Computed values

compound & case & method & result \\
\hline
gaseous SnH2F⁺ & singlet, cation of: fluorodihydridotin & ωB97X-D3(BJ) & Hirshfeld charge on the Sn atom 1.11 e; Hirshfeld charge on each H atom 0.05 e; Hirshfeld charge on the F atom -0.21 e \\
gaseous SnCl4(NCMe)⁺ & doublet, cation of: (acetonitrile)tetrachlorotin & ωB97X-D3(BJ) & Hirshfeld charge on the Sn atom 0.63 e; least positive Hirshfeld charge on one Cl atom -0.07 e; most positive Hirshfeld charge on one Cl atom 0.09 e; Hirshfeld charge on the acetonitrile ligand 0.38 e; Hirshfeld spin population on the Sn atom 0.01; lowest Hirshfeld spin population on one Cl atom 0.00 \\
gaseous Sn(OMe)3⁻ & singlet, anion of: trimethoxotin & ωB97X-D3(BJ) & Hirshfeld charge on the Sn atom 0.26 e; Hirshfeld charge on each methoxo ligand -0.42 e \\
gaseous SnF2 & name: tin difluoride & ωB97X-D3(BJ) & Hirshfeld charge on the Sn atom 0.65 e; Hirshfeld charge on each F atom -0.32 e \\